DFT results

1. YCu6Si2 (space group P4/mmm): DFT (r2SCAN) states at the Fermi level per eV per atom of its element (Y 4d) 0.67, states at the Fermi level per eV per atom of its element (Cu 3d) 0.11, states at the Fermi level per eV per atom of its element (Si 3p) 0.26
2. MnNi9Sn2 (space group P4/mmm): DFT (r2SCAN) states at the Fermi level per eV per atom of its element (Mn 3d) 0.22, states at the Fermi level per eV per atom of its element (Ni 3d) 0.71, states at the Fermi level per eV per atom of its element (Sn 5s) 0.052, states at the Fermi level per eV per atom of its element (Sn 5p) 0.19
3. Zr3InCN (space group P-3m1, No. 164): DFT (r2SCAN) states at the Fermi level per eV per atom of its element (Zr 4d) 0.66, states at the Fermi level per eV per atom of its element (In 5s) 0.021, states at the Fermi level per eV per atom of its element (In 5p) 0.16, states at the Fermi level per eV per atom of its element (C 2p) 0.038, states at the Fermi level per eV per atom of its element (N 2p) 0.21
4. HfPd9Al2 (space group P4/mmm): DFT (r2SCAN) states at the Fermi level per eV per atom of its element (Hf 5d) 0.32, states at the Fermi level per eV per atom of its element (Pd 4d) 0.53, states at the Fermi level per eV per atom of its element (Al 3p) 0.14
5. Zr4RhCu3 (space group R-3m): DFT (r2SCAN) states at the Fermi level per eV per atom of its element (Zr 4d) 1.23, states at the Fermi level per eV per atom of its element (Rh 4d) 0.28, states at the Fermi level per eV per atom of its element (Cu 3d) 0.21
6. TaMnRh2 (space group I4/mmm, No. 139): DFT (r2SCAN) states at the Fermi level per eV per atom of its element (Ta 5d) 0.28, states at the Fermi level per eV per atom of its element (Mn 3d) 0.13, states at the Fermi level per eV per atom of its element (Rh 4d) 0.14
7. Pt7ZnGe2 (space group I4/mmm): DFT (r2SCAN) states at the Fermi level per eV per atom of its element (Pt 5d) 0.47, states at the Fermi level per eV per atom of its element (Zn 3d) 0.009, states at the Fermi level per eV per atom of its element (Ge 4s) 0.053, states at the Fermi level per eV per atom of its element (Ge 4p) 0.24
8. TbGa2 (space group P6/mmm): DFT (r2SCAN) states at the Fermi level per eV per atom of its element (Tb 5d) 0.70, states at the Fermi level per eV per atom of its element (Ga 4s) 0.011, states at the Fermi level per eV per atom of its element (Ga 4p) 0.16